Calculated properties

formula; case; functional; remark; energy of the reaction end point, taking the isolated charge-neutral passivated site plus HF(g) as zero [eV]
Si dangling bond (Si₂O back-bonds) near the interface of SiO2 with Si0.75Ge0.25(001) strained to the Si lattice; 0.7 Å into the Si0.75Ge0.25 from interface 2, total charge 0, reaction: Si-H + HF → Si-F + H2; HISS; "one path at one site in one model; an end point may not be fully relaxed; the products have a lower arrangement; not checked against measurements"; -0.02
a Si dangling bond (backed by two N and one O) near the interface of Si2N2O on Si(001); 3.5 Å into the amorphous Si2N2O from interface 1, total charge 0, reaction: Si-H + HF → Si-F + H2; r2SCAN+rVV10; "one path at one site in one model; the products have a lower arrangement; not checked against measurements"; -0.69